DFT results

When MgCd2Pd3Zn2 (Immm) is calculated with r²SCAN, the average volume per atom is 16.0 A^3/atom.
We ran LDA on ZrPbO4 (I41md) and found that its average volume per atom is 13.2 A^3/atom.
When LiHgBr3 (C2/m) (+1% (001) biaxial strain) is calculated with PBEsol+D3(BJ), the E_strain is 0.468 meV per atom and the average of the two in-plane principal stresses (tension taken as positive) is 0.279 GPa.
We ran LDA on Au10ZnAg (C2/m) and found that its DOS near E_F (about ±0.4 eV) is 0.277 states/eV per atom.
When Sr6SnPbNF (F-43m) is calculated with LDA (remark: without LO-TO splitting), the maximum zone-center phonon frequency (no LO-TO splitting) is 401 1/cm.
We ran HSEsol on Hf2PdAg (Fm-3m) and found that its calculated band gap is 0.00 eV.
We ran r²SCAN on K2MoO2S2 (C2/c) and found that its average volume per atom is 23.4 A^3/atom.
When KInO2 (P6_3/mmc) is calculated with PBEsol, the lowest q = 0 optical phonon frequency ν_opt (minus sign if imaginary) is 54.06 1/cm, the average electronic part of the relative permittivity is 3.931, the mean long-wavelength refractive index is 1.983 and the signed birefringence (n_ε − n_ω) is -0.178.